Simulation summary

* titanium tribromide (TiBr₃) in P1̄, #2: r2SCAN+U+rVV10 Curie temperature 8.5 K, magnetic transition temperature (MFA) 15 K, Weiss temperature 15 K, magnon energy bandwidth 12 meV, spin-wave stiffness coefficient 17 meV Å², exchange stiffness parameter 0.06 pJ/m